Computed values

compound; space group; system; functional; remark; isotropic ¹⁴N hyperfine coupling a [MHz]; axial ¹⁴N hyperfine coupling b (A∥ = a + 2b) [MHz]
wurtzite AlN; P63mc; C on N's site next to Zr on Al's site, charge -1, spin 1/2, about Cs symmetry, nucleus: N with 4 Al at 1.89 to 1.91 Å, 3.52 Å from the atom with the most spin; PBEsol on HSE06 geometries; rough, as it's sensitive to the k-mesh; 9.42; 0.16